{"formula": "clean Ge(001)-2×1", "case": "reaction PH2C(CH3)3(g) → PHC(CH3)3* + H* (dissociative adsorption) at the two atoms of one dimer (bare Ge and bare Ge), 2.56 nm² cell", "xc": "RPBE//r2SCAN+rVV10", "remark": "r2SCAN+rVV10 missed its lab check on barriers", "activation barrier (from the adsorbed state) [eV]": 0.79, "transition-state energy (relative to the separated reactants) [eV]": 0.40, "reverse barrier [eV]": 0.89}
{"formula": "OH-covered a-SiO2 with 4.1 OH nm⁻²", "case": "reaction O-H* + O-SnBr3* → (O)2SnBr2* + HBr (later ligand exchange; following O-H* + SnBr4 → O-SnBr3* + HBr; the grafted Sn is bonded to one O of the surface), surface cell area 1.45 nm²", "xc": "r2SCAN+rVV10", "remark": "this method missed its lab check on barriers; one patch of a glass that a learned potential made", "activation barrier [eV]": 1.21, "reverse barrier (from the adsorbed products) [eV]": 0.33, "overall barrier (largest rise from any state to a later one, desorption included) [eV]": 1.26}
{"formula": "Si(111) surface with each topmost Si atom bonded to one H atom", "case": "etch step (*Si)3Si(CH3) + HF(g) → (*Si)2SiF(CH3) + *SiH (HF breaking the Si-Si back bond), 1.15 nm² supercell", "xc": "HSE06-D3(BJ)//r2SCAN+rVV10", "remark": "r2SCAN+rVV10 missed its lab check on barriers; a lower path may exist", "activation barrier (from the adsorbed state) [eV]": 2.23, "transition-state energy (relative to the separated reactants) [eV]": 2.07, "reverse barrier [eV]": 2.06}
{"formula": "hydroxylated α-Al2O3(0001) surface (15.3 bridging OH nm⁻²)", "case": "reaction O-H* + Mn(EtCp)2 → O-Mn(EtCp)* + EtCpH (first ligand exchange), surface cell area 1.37 nm²", "xc": "RPBE//r2SCAN+rVV10", "remark": "r2SCAN+rVV10 missed its lab check on barriers; crowded by its periodic images", "activation barrier (from the adsorbed state) [eV]": 0.92, "reverse barrier (from the adsorbed products) [eV]": 1.52, "overall barrier (largest rise from any state to a later one, desorption included) [eV]": 1.77}
{"formula": "(0001) surface of β-Si3N4 terminated by OH (6.0 nm⁻²) and NH (6.0 nm⁻²)", "case": "etch step (*N)Si(OH)3 + H2O(g) → *NH + Si(OH)4(g) (H2O breaking the last Si-N back bond; once the site has reacted with 2 H2O), 1.50 nm² supercell", "xc": "r2SCAN+rVV10", "remark": "this method missed its lab check on barriers; the reference surface relaxed to a lower form; the surface is metastable, as it has a lower form", "activation barrier (from the adsorbed state) [eV]": 1.85, "transition-state energy (relative to the separated reactants) [eV]": 1.17, "reverse barrier (from the adsorbed products) [eV]": 2.38}
{"formula": "H-covered Si0.5Ge0.5(100) surface (2×1, 1 H on each dimer atom)", "case": "etch step (*Ge)(*Si)(*SiH)Ge(OH) + H2O(g) → (*Ge)(*SiH)Ge(OH)2 + *SiH (H2O breaking the Ge-Si back bond), at the Ge initially bonded to O (1.81 Å), Si (2.40 Å), Si (2.48 Å) and Ge (2.45 Å), breaking its 2.40 Å bond, 1.22 nm² cell", "xc": "HSE06-D3(BJ)//r2SCAN+rVV10", "remark": "r2SCAN+rVV10 missed its lab check on barriers; one random arrangement of the alloy", "activation barrier (from the adsorbed state) [eV]": 1.89, "transition-state energy (relative to the separated reactants) [eV]": 1.43, "reverse barrier [eV]": 1.01}